When the (210) surface of NaNbSb2O6 (space group Pa-3) is calculated with r²SCAN+U, the surface energy σ is 0.73 J/m².

When Sc6HfTa2C6N3 (space group P-31m) is calculated with r2SCAN meta-GGA, the E_form is -1.25 eV/atom.

We ran r²SCAN+rVV10 on Hf2VB6 (space group P6/mmm) and found that its B0 is 269 GPa.

When InGaS3 (space group Cc) (no spin) is calculated with r2SCAN meta-GGA, the volume is 23.8 Å3/atom.

When ScTiN2 (space group I41/amd) (spin-orbit: if heavy) is calculated with phonons alone in r²SCAN, at 300 K, the phonon-limited electrical resistivity at room temperature is 23.23 μΩ·cm and the electronic mean free path ℓ at room temperature from r²SCAN, with any spin–orbit coupling correction included is 4.8 nm.

When barium diselenide (space group C2/c) (temperature: 300) is calculated with r²SCAN+rVV10, the c-axis phonon thermal conductivity κph at room temperature (Boltzmann transport equation, r²SCAN meta-GGA) is 2.22 W/(m K).

We ran r²SCAN, for the best-conducting or the mean polarisation on Ca2Pd4Sn3 (space group Cmce) (remark: above a zero of ε1 at 3.14 eV that is too damped to count) and found that its lowest plasmon energy for the electric field along the most conductive direction or averaged over directions is 12.44 eV.

When Sr2LaO3 (space group I4/mmm) is calculated with r²SCAN+rVV10, from the optical spectrum, the Drude plasma energy ħω_p is 4.07 eV.

We ran r²SCAN, with independent particles on Sc3Zr2N4 (space group R-3m) and found that its thin-film extinction coefficient (k) at λ = 365 nm is 0.89 and its film RI at 365 nm is 1.75.

When a (2 1 1) slab of Sc4HO2 (space group P-42m) is calculated with r²SCAN+rVV10, the surface energy σ is 1.09 J/m².

When SrAlNbO5 (space group C2/c) is calculated with a learned potential, harmonic, on a structure that the potential relaxed and DFT didn't, the minimum optical mode frequency at Γ from a machine-learning force field (MLFF, imaginary modes negative) is 63 1/cm, the MLIP highest zone-center phonon frequency without the non-analytical correction is 943 1/cm, the MLIP-predicted frequency of the softest cell-doubling mode (negative for an unstable mode) is 39 1/cm, the largest imaginary phonon frequency from a machine-learning potential (given as negative, 0 if none) is 0 1/cm, the upper limit of the phonon spectrum predicted by an ML potential is 945 1/cm and the average vibrational frequency calculated with a machine-learned force field is 392 1/cm.

We ran Ziman's formula (on r²SCAN's electron-phonon coupling, with PBEsol's spin-orbit correction) on Sc5AsTe5 (space group C2/m) and found that its d ln ρe-ph/dT at room temperature (r2SCAN, SOC-corrected where applicable) is 0.362 % per K.